Simulation summary

crystal	space group	method	result
C₉H₅ClINO	P2₁/c	r2SCAN+rVV10	electric field gradient Vzz at O 17.3 ×10²¹ V/m²; O-site field-gradient asymmetry parameter 0.34; magnitude of the O quadrupole coupling constant 10.7 MHz; highest nuclear quadrupole resonance frequency of oxygen 3.15 MHz; electric field gradient Vzz at N 11.6 ×10²¹ V/m²; N-site field-gradient asymmetry parameter 0.53
AuSb	Fm-3m	r2SCAN meta-GGA	reflectance at 450 nm 82 %; reflectance at 550 nm 73 %; reflectance at 633 nm 79 %; reflectance at 650 nm 79 %
Y3Pd2Si4	C2/m	r2SCAN meta-GGA	elastic stiffness constant C44 57.6 GPa; elastic stiffness constant C55 68.1 GPa; elastic stiffness constant C66 56.4 GPa; elastic stiffness constant C15 -22.8 GPa; elastic stiffness constant C25 -16.7 GPa; elastic stiffness constant C35 -27.1 GPa
BaCa2F8	C2/m	HSE06 hybrid DFT	calculated energy band gap 2.84 eV